DFT results

half-Heusler NbCoSb was studied in vdW-DF2, where its average electron speed at the Fermi level equals 1.667 10⁵ m/s.
hcp Al (P63/mmc) was studied in DFT (PBEsol) (remark: doubtful), where its average electron speed at the Fermi level equals 14.73 10⁵ m/s.
CsCl-type TiFe (biaxial ε∥ = +3.6%, (001) plane) was studied in DFT-LDA, where its average electron speed at the Fermi level equals 3.772 10⁵ m/s.
Within AM05, Al2 Au1 (P-3m1) (remark: doubtful) is found to have an average electron speed at the Fermi level of 10.04 10⁵ m/s.
Within DFT (PBE), Co1 Ir1 Mn1 Si1 (F-43m) is found to have an average electron speed at the Fermi level of 5.832 10⁵ m/s and a maximum spin magnetic moment on a single atom of 3.240 μ_B.
Within DFT (PBE), Al1 Co2 Cu1 (P4/mmm) (remark: doubtful) is found to have an average electron speed at the Fermi level of 1.943 10⁵ m/s.
Within DFT (PBE), Ru1 Si2 (Fm-3m) (remark: doubtful) is found to have an average electron speed at the Fermi level of 5.597 10⁵ m/s.
Within DFT-LDA, Al1 Cu1 O2 (P4mm) is found to have an average electron speed at the Fermi level of 1.796 10⁵ m/s.
PtCoO2 (R-3m) (+3% uniaxial strain along [0001]) was studied in DFT (PBE), where its average electron speed at the Fermi level equals 5.220 10⁵ m/s.
Ni1 Pd1 (P-6m2) was studied in revTPSS (remark: doubtful), where its average electron speed at the Fermi level equals 2.070 10⁵ m/s.
Within DFT (PBE), Ag1 Co1 Cu2 (Pmmm) (remark: doubtful) is found to have an average electron speed at the Fermi level of 2.546 10⁵ m/s and a maximum spin magnetic moment on a single atom of 1.571 μ_B.
Within DFT (PBE), Ti2SeS (Imm2) (-1.5% biaxial strain in the (100) plane) is found to have an average electron speed at the Fermi level of 2.340 10⁵ m/s, a strain energy per atom of 6.140 meV atom⁻¹ and a ⟨σ∥⟩ (tension positive) of -4.120 GPa.
Within LAK, Ce2TeS (P4/mmm) (+1% biaxial strain in the (100) plane) is found to have an average electron speed at the Fermi level of 3.691 10⁵ m/s and a maximum spin magnetic moment on a single atom of 1.124 μ_B.
Eu1 O1 (Fm-3m) ([111] axis strained uniaxially by -0.5%) was studied in DFT (PBE), where its average electron speed at the Fermi level equals 1.365 10⁵ m/s, its maximum spin magnetic moment on a single atom equals 6.571 μ_B, its strain energy per atom equals 0.253 meV atom⁻¹ and its σ (uniaxial, tension positive) equals -0.728 GPa. When unstrained Eu1 O1 (rock salt, Fm-3m) is measured, the ordered moment is 6.9 μB (for Eu).
Cu3Au-type PdCu3 was studied in DFT (PBE) (remark: doubtful), where its average electron speed at the Fermi level equals 7.169 10⁵ m/s.
Fe3Al (Fm-3m) was studied in DFT-LDA, where its average electron speed at the Fermi level equals 2.616 10⁵ m/s and its maximum spin magnetic moment on a single atom equals 2.384 μ_B. As measured, Fe3Al (Fm-3m) has an ordered moment of 1.46 μB (D03, for Fe, 298 K, A site, neutron diffraction).
Within SCAN, Cd1 In2 (I4/mmm) (keeping the Hg2Cd lattice) (remark: doubtful) is found to have an average electron speed at the Fermi level of 12.99 10⁵ m/s.
Within DFT (PBEsol), rock salt TiC (biaxial ε∥ = +1%, (111) plane) (remark: doubtful) is found to have an average electron speed at the Fermi level of 5.345 10⁵ m/s.
Ag1 Ga1 O2 (P4/mmm) was studied in optB86b-vdW+U, where its average electron speed at the Fermi level equals 1.992 10⁵ m/s.
Within DFT (PBEsol), Ca1 Ho1 Pd2 (Fm-3m) (+3% (001) biaxial strain, out-of-plane dimension fixed) (remark: not the ground state) is found to have an average electron speed at the Fermi level of 0.976 10⁵ m/s, a spin polarization around the Fermi energy of -85.16 %, a maximum spin magnetic moment on a single atom of 3.521 μ_B, a strain energy per atom of 16.89 meV atom⁻¹ and a ⟨σ∥⟩ (tension positive) of 4.283 GPa.
Within DFT (PBEsol), 4H-Ag (P63/mmc) (remark: doubtful) is found to have an average electron speed at the Fermi level of 12.97 10⁵ m/s.
C1 Nb1 Ta1 (P3m1) (biaxial ε∥ = +3%, (11-20) plane) was studied in DFT (PBE) (remark: doubtful), where its average electron speed at the Fermi level equals 2.710 10⁵ m/s.
B2 TaRu (Pm-3m) was studied in DFT-LDA (remark: doubtful), where its average electron speed at the Fermi level equals 3.256 10⁵ m/s.
La3 Mg1 (Pm-3m) was studied in DFT (PBEsol) (remark: doubtful), where its average electron speed at the Fermi level equals 3.733 10⁵ m/s.